First-principles data

Calculations on VP2 (C2/m) with DFT (PBEsol) yield a bulk elastic modulus of 168 GPa.
Calculations on MgCd2O3 (P-3m1) with r2SCAN meta-GGA yield a bulk elastic modulus of 153 GPa.
Calculations on TiHfCr4 (F-43m) with HSE06 hybrid DFT yield a bulk elastic modulus of 221 GPa.
With DFT (PBEsol), we obtain for TiNbSb (I4mm) a bulk elastic modulus of 150 GPa.
Calculations on Ti2NP (P63/mmc) with PET-OMat-S (machine-learned potential) yield a bulk elastic modulus of 189 GPa.
With PET-OMat-S (machine-learned potential), we obtain for CdHg4STe4 (Imm2) a bulk elastic modulus of 35 GPa.
Calculations on Cs2AuI (R3m) with DFT (PBEsol) yield a bulk elastic modulus of 10 GPa.
Calculations on KTlS (P3m1) with DFT (PBEsol) yield a bulk elastic modulus of 18 GPa.